Calculated properties

1. Mo1 Pt2 S1 Se4 Te1 (P1): MS-B86bl (remark: doubtful: it includes the strain energy of another functional's geometry) formation energy referenced to the Cm phases of MoPt$_2$Se$_5$Te and MoPt$_2$S$_5$Te 0.834 meV atom⁻¹
2. Mo1 Pt2 S4 Se1 Te1 (P1): r2SCAN+rVV10 formation energy referenced to the Cm phases of MoPt$_2$Se$_5$Te and MoPt$_2$S$_5$Te -4.117 meV atom⁻¹